Compound; Symmetry; System; Theory; Remark; Result
gas-phase dissociative ionization e⁻ + InMeF(dmp) → InMe(dmp)⁺ + F + 2 e⁻; -; dmp: 3-dimethylaminopropyl; ωB97M-V//ωB97X-D3(BJ); not checked against measurements; thermochemical onset at 0 K 10.38 eV
monoclinic hafnium dioxide; No. 14; Mo substitutional on Hf (Mo_Hf), q = +2, w/o free-carrier scattering, directional avg.; PBEsol (partly with r²SCAN force constants) + T-matrix and Boltzmann transport; "the same calculation in r2SCAN missed its lab check on dopants that give free carriers; the defect's scattering is probably a little low; the host's anharmonic force constants fit less well than usual"; defect concentration nd that lowers κL by 10% at room temperature 9.4e+19 cm⁻³
cubic gallium(III) phosphide; -; B substitutional on P (B_P), defect charge -2, concentration 1e20 cm⁻³, carrier-phonon scattering not included; PBEsol (partly with r²SCAN force constants) + T-matrix and Boltzmann transport; "the same calculation in r2SCAN missed its lab check on dopants that give free carriers; the defect's scattering is probably a little low"; "reduction in lattice thermal conductivity at room temperature 24 %; defect-induced thermal resistivity at room temperature 3.3 m K/kW"
amorphous mixed oxide of indium, gallium and zinc in the atomic proportions 2:1:2; -; Zn atom (bonded to 4 O at 1.96 to 2.04 Å), pristine, quenched model 3; HSE06 on r²SCAN geometries; "such values missed their lab check; a learned potential made the glass"; nuclear quadrupole coupling constant C_Q of ⁶⁷Zn 10.9 MHz
tetragonal (P42/nmc) ZrO2; -; stress-free; DFT-LDA; not checked against measurements; orientationally averaged ε∞ 5.60
low quartz (silicon dioxide); -; pair made of a C substitutional on Si and interstitial H (C_Si–H_i), charge -1, atom: O with 1 C at 1.41 Å and 1 Si at 1.63 Å, 1.4 Å from the defect; r2SCAN meta-GGA; -; "O Bader charge q (ground state) -1.41 e; shift in the QTAIM atomic charge of O from its value in the defect-free crystal 0.21 e"
the gas-phase dissociative electron attachment e⁻ + GaCl(NH3) → Ga(NH3)⁻ (as loosely held pieces) + Cl; -; -; B2GP-PLYP-D3(BJ)//ωB97X-D3(BJ); not checked against measurements; thermochemical onset at 0 K 4.76 eV
surface reaction CH3NHCHCH2_ads → CH3NHCCH2_ads + H_ads on single-crystal Ni(111); -; -; rev-vdW-DF2; this method missed its lab check; "activation energy from the adsorbed reactant 0.60 eV; transition-state energy referenced to the vapor-phase reactant -0.94 eV"
β-Si3N4(0001) surface with 6.0 NH2/nm² and 6.0 NH/nm²; -; "reaction N-SiH3* + NH2 → N-SiH2* + NH3 (hydrogen abstraction by a radical; following N-H* + SiH3(NiPr2) → N-SiH3* + HNiPr2; the grafted Si is bonded to one NH of the surface), simulation box cross-sectional area: 1.50 nm2"; HSE06-D3(BJ)//r²SCAN+rVV10; -; E_LUMO − E_vac of the slab after reaction, with any gaseous byproduct removed -2.01 eV
SiClCH3* dissociation to SiCH3* + Cl* on the CoSi(100) surface exposing both Co and Si; -; -; optB88-vdW//rev-vdW-DF2; the same calculation in rev-vdW-DF2 missed its lab check; activation energy from the adsorbed reactant 0.15 eV
low-density amorphous InGaZnO4 (5.53 g/cm³); -; "Ga atom (bonded to 4 O; 3.29 Å from the defect) at interstitial H (charge -1; as H on metal; nearest metals Zn at 1.7 Å, Zn at 1.7 Å, Ga at 3.3 Å, Zn at 3.5 Å and In at 3.7 Å)"; HSE06 on r²SCAN geometries; "such values missed their lab check; a learned potential made the glass; usually not the lowest form at this charge"; gallium-71 quadrupolar coupling C_Q 18.4 MHz
Si–H bond-breaking reaction of the model silicon cluster Si(SiH3)F2-H with water in the aqueous phase; -; in pure water, 3 extra waters treated explicitly, associative pathway other than the most favorable one found; DLPNO-CCSD(T)/CBS//B3LYP-D4 plus ωB97M-V/SMD solvation; this method missed its lab check; ΔG‡(25 °C, largest rise from reactants or any earlier minimum) 80.8 kJ/mol
bare anatase TiO2(101); -; Cl atom (bonded to 2 Ti of the surface) of the adsorbed product of the step MoO2Cl* → MoO2* + Cl* (earlier: MoO2Cl2 dissociates at its bond to Cl), coverage 0.86 per nm²; HSE06 ΔSCF on r²SCAN+rVV10 geometries; "its lab check passed, but had no case like this; the product may have lower forms"; binding energy Eb of the chlorine 2p3/2 level with respect to the vacuum level of the surface without adsorbates (calibrated to one measured line) 204.01 eV
elementary step CH2CC* + * → CHCC* + H* on Mo5Si3(110) with Si termination; -; -; rev-vdW-DF2; this method missed its lab check; activation energy from the adsorbed reactant 1.09 eV
reaction Ru(C2H5)Cp(CO)2(g) + 5 NH3(g) → Ru(s) + C2H4(g) + 5 HCN(g) + 2 CO(g) + 8 H2(g); -; -; r²SCAN+rVV10//rev-vdW-DF2; this method missed its lab check, putting depositions too far uphill; "reaction energy from total electronic energies 14.14 eV; reaction free energy at 200 °C with each gas at 1 bar 5.56 eV; reaction free energy at 300 °C with each gas at 1 bar 4.20 eV; reaction free energy at 400 °C with each gas at 1 bar 2.81 eV"
isolated neutral I–Lu atom pair; -; lowest-energy state found, with respect to the isolated atoms; scalar-relativistic PBE0; not checked against measurements; "pair interaction energy at an interatomic distance of 0.9 Å 451.6 eV; pair interaction energy at an interatomic distance of 1 Å 291.5 eV; pair interaction energy at an interatomic distance of 1.1 Å 192.6 eV; pair interaction energy at an interatomic distance of 1.2 Å 128.4 eV; pair interaction energy at an interatomic distance of 1.3 Å 86.58 eV; pair interaction energy at an interatomic distance of 1.4 Å 59.33 eV"